First-principles data

crystal, functional, distance to the nearest Cu atom (at the easiest hop's saddle) [Å], height above the clean surface's outermost atom (at the easiest hop's saddle) [Å], Bader charge (at the easiest hop's saddle) [e], magnitude of its Hirshfeld spin moment (at the easiest hop's saddle) [μB]
"Pt/Cu(111) (single adatom, 3% biaxial tensile strain)", r2SCAN+rVV10, 2.38, 1.79, -0.51, 0.00